DFT (r2SCAN) gives Sc3Mg3PtAu2 (space group P-62m) a magnitude of the Au quadrupole coupling constant of 38.4 MHz and an Au NQR frequency ν_NQR (highest line) of 19.2 MHz.

DFT (r2SCAN) gives CaIrPtAl₂ (space group P4/nmm, tetragonal) a magnitude of the Ir quadrupole coupling constant of 607 MHz, an Ir NQR frequency ν_NQR (highest line) of 303 MHz, an electric field gradient Vzz at Pt of -5.13 ×10²¹ V/m² and an electric field gradient asymmetry η at the platinum nucleus of 0.00.

DFT (r2SCAN) gives CaAuSi (space group Pnma, orthorhombic) a magnitude of the Au quadrupole coupling constant of 240 MHz and an Au NQR frequency ν_NQR (highest line) of 121 MHz.

DFT (r2SCAN) gives ScAu₂Ge (space group Cmcm, orthorhombic) a magnitude of the Au quadrupole coupling constant of 127 MHz and an Au NQR frequency ν_NQR (highest line) of 69.3 MHz.

r²SCAN+rVV10 gives La₃SbAsO (space group P2₁/m, monoclinic) a magnitude of the As quadrupole coupling constant of 15.8 MHz, an As NQR frequency ν_NQR (highest line) of 8.86 MHz, an electric field gradient Vzz at O of 0.44 ×10²¹ V/m², an electric field gradient asymmetry η at the oxygen nucleus of 0.15, a magnitude of the O quadrupole coupling constant of 0.274 MHz and an O NQR frequency ν_NQR (highest line) of 0.082 MHz.

DFT (r2SCAN) gives Ta₄Rh₅Ir₄ (space group I4/m, tetragonal) a magnitude of the Ir quadrupole coupling constant of 92.2 MHz and an Ir NQR frequency ν_NQR (highest line) of 50.3 MHz.

r²SCAN+U gives Cu₂NiIrO₆ (space group P1, triclinic) a magnitude of the Ir quadrupole coupling constant of 110 MHz and an Ir NQR frequency ν_NQR (highest line) of 60.7 MHz.

DFT (r2SCAN) predicts that La2OsAgC (space group P4/mmm) has a magnitude of the Os quadrupole coupling constant of 1900 MHz and an Os NQR frequency ν_NQR (highest line) of 950 MHz.

DFT (r2SCAN) predicts that SrOsF₆ (space group P1̄, triclinic) has a magnitude of the Os quadrupole coupling constant of 734 MHz and an Os NQR frequency ν_NQR (highest line) of 367 MHz.

DFT (r2SCAN) gives SrAuAl (space group P6₃/mmc, hexagonal) a magnitude of the Au quadrupole coupling constant of 360 MHz and an Au NQR frequency ν_NQR (highest line) of 180 MHz.

DFT (r2SCAN) predicts that KHgRhF₆ (space group Imma, orthorhombic) has a magnitude of the Hg quadrupole coupling constant of 259 MHz and a Hg NQR frequency ν_NQR (highest line) of 133 MHz.

r²SCAN+rVV10 gives KAuPSeS₂ (space group C2/m, monoclinic) a magnitude of the Au quadrupole coupling constant of 667 MHz and an Au NQR frequency ν_NQR (highest line) of 334 MHz.

r²SCAN+rVV10 predicts that RbAuPSeS₂ (space group C2/m, monoclinic) has a magnitude of the Au quadrupole coupling constant of 685 MHz and an Au NQR frequency ν_NQR (highest line) of 343 MHz.

DFT (r2SCAN) gives ZrAuZnGa (space group Pmmm, orthorhombic) a magnitude of the Au quadrupole coupling constant of 169 MHz and an Au NQR frequency ν_NQR (highest line) of 87.2 MHz.

DFT (r2SCAN) gives InIrO4 (space group P2/c) a magnitude of the Ir quadrupole coupling constant of 209 MHz and an Ir NQR frequency ν_NQR (highest line) of 116 MHz.

DFT (r2SCAN) predicts that La₂Ir₃Ga (space group R3̄m, rhombohedral) has a magnitude of the Ir quadrupole coupling constant of 528 MHz and an Ir NQR frequency ν_NQR (highest line) of 283 MHz.

DFT (r2SCAN) predicts that Sc₂IrAl₈ (space group P4/mmm, tetragonal) has a magnitude of the Ir quadrupole coupling constant of 124 MHz and an Ir NQR frequency ν_NQR (highest line) of 62.2 MHz.

DFT (r2SCAN) gives Sc₃Ir₂PdAl₃ (space group P6̄2m, hexagonal) a magnitude of the Ir quadrupole coupling constant of 521 MHz and an Ir NQR frequency ν_NQR (highest line) of 261 MHz.

r²SCAN+rVV10 predicts that CsLaHgCl₆ (space group P3̄1c, trigonal) has a magnitude of the La quadrupole coupling constant of 0.776 MHz, a La NQR frequency ν_NQR (highest line) of 0.166 MHz, an electric field gradient Vzz at Hg of -2.46 ×10²¹ V/m², an electric field gradient asymmetry η at the mercury nucleus of 0.00, a magnitude of the Hg quadrupole coupling constant of 23.1 MHz and a Hg NQR frequency ν_NQR (highest line) of 11.5 MHz.

DFT (r2SCAN) predicts that CoIr₄Ga₃ (space group I4/mmm, tetragonal) has a magnitude of the Ir quadrupole coupling constant of 73.3 MHz and an Ir NQR frequency ν_NQR (highest line) of 38.4 MHz.

DFT (r2SCAN) gives TaMoPt₂ (space group I4/mmm, tetragonal) a magnitude of the Mo quadrupole coupling constant of 0.131 MHz, a Mo NQR frequency ν_NQR (highest line) of 0.039 MHz, an electric field gradient Vzz at Pt of -13.0 ×10²¹ V/m² and an electric field gradient asymmetry η at the platinum nucleus of 0.00.

DFT (r2SCAN) gives PtAg2Au (space group C2/m) a magnitude of the Au quadrupole coupling constant of 166 MHz and an Au NQR frequency ν_NQR (highest line) of 89.5 MHz.

DFT (r2SCAN) predicts that La₂IrPd₃Sb₄ (space group P4̄m2, tetragonal) has a magnitude of the Ir quadrupole coupling constant of 217 MHz and an Ir NQR frequency ν_NQR (highest line) of 109 MHz.

DFT (r2SCAN) predicts that Na₃Zn₂AuO₆ (space group C2/m, monoclinic) has a magnitude of the Au quadrupole coupling constant of 21.7 MHz and an Au NQR frequency ν_NQR (highest line) of 11.4 MHz.

DFT (r2SCAN) gives Pd₂Ag₅Au₂ (space group P1̄, triclinic) a magnitude of the Au quadrupole coupling constant of 43.4 MHz and an Au NQR frequency ν_NQR (highest line) of 22.4 MHz.

DFT (r2SCAN) gives CaIrGa (space group Pnma) a magnitude of the Ir quadrupole coupling constant of 225 MHz and an Ir NQR frequency ν_NQR (highest line) of 119 MHz.

r²SCAN+rVV10 gives RbHgCdBr₅ (space group C2/c, monoclinic) a magnitude of the Hg quadrupole coupling constant of 83.9 MHz and a Hg NQR frequency ν_NQR (highest line) of 44.1 MHz.

DFT (r2SCAN) gives Zr₂AuIn (space group P4/mmm, tetragonal) a magnitude of the Au quadrupole coupling constant of 237 MHz and an Au NQR frequency ν_NQR (highest line) of 119 MHz.

DFT (r2SCAN) predicts that SrLaPd (space group C2/m) has a magnitude of the La quadrupole coupling constant of 16.9 MHz, a La NQR frequency ν_NQR (highest line) of 3.42 MHz, an electric field gradient Vzz at Pd of -5.92 ×10²¹ V/m², an electric field gradient asymmetry η at the palladium nucleus of 0.38, a magnitude of the Pd quadrupole coupling constant of 94.5 MHz and a Pd NQR frequency ν_NQR (highest line) of 27.6 MHz.

DFT (r2SCAN) predicts that Sc5Mg2Ir2Pd (space group P4/mbm) has a magnitude of the Ir quadrupole coupling constant of 389 MHz and an Ir NQR frequency ν_NQR (highest line) of 207 MHz.

DFT (r2SCAN) gives TaNbRhAu (space group P4mm, tetragonal) a magnitude of the Au quadrupole coupling constant of 141 MHz and an Au NQR frequency ν_NQR (highest line) of 70.7 MHz.

DFT (r2SCAN) gives CaAuInGa (space group C2/m) a magnitude of the Au quadrupole coupling constant of 110 MHz and an Au NQR frequency ν_NQR (highest line) of 62.7 MHz.